The initial uptake of bis(hexafluoroacetylacetonato)copper with no inhibitor on Ru(0001) (bare) against a-Si₃N₄ terminated by NH₂ at 4.3 per nm² and NH at 4.3 per nm² (precursor at 10 Pa) was studied in transition-state theory on rev-vdW-DF2//r2SCAN+rVV10 (no better than guessing on published processes) (remark: this method missed its lab check on sticking probabilities; first steps on ideal surfaces, not a film's selectivity; one patch of a glass that a learned potential made; the slab has a lower form; this approach missed its lab check on selectivity; uptake on Ru(0001) may be too high; uptake on Si3N4 may be too low), where its log10 of the relative uptake rate on Ru(0001) versus Si₃N₄ at 250 °C equals 4.8 and its log10 of the relative uptake rate on Ru(0001) versus Si₃N₄ at 350 °C equals 5.0.